Task: estimate the r²SCAN+rVV10 result for the reaction Si-Si + HBr → Si-Br + H-Si of one molecule with one Si-Si bond in amorphous SiO_x (x = 1.75) in a supercell of composition Si40O70 (at one 2.35 Å bond picked as typical, with the attacked Si bonded to 3 O and 1 Si, and the leaving Si to 3 O and 1 Si at angles of 106°, 109° and 117° to the bond, with the molecule beside it, before it reacts) (remark: the glass is a bond-switching model).
Answer: distance from the attacked Si to the leaving Si 2.34 Å, distance from the attacked Si to the molecule's Br 3.88 Å, distance from the molecule's Br to the transferred H 1.43 Å and distance from the leaving Si to the transferred H 4.51 Å